Computed values

crystal & space group & system & method & result \\
\hline
aluminum diboride & P6/mmm, hexagonal & fixed MgB$_2$ cell & MACE-MPA-0 (machine-learned potential) & lowest Γ-point phonon frequency excluding acoustic modes (imaginary reported as negative) 144.5 cm^-1 \\
MoNO$_5$ & C2/c, monoclinic & pressurized to 4 GPa & PET-OMat-S (machine-learned potential) & volume 10.6 A^3/atom \\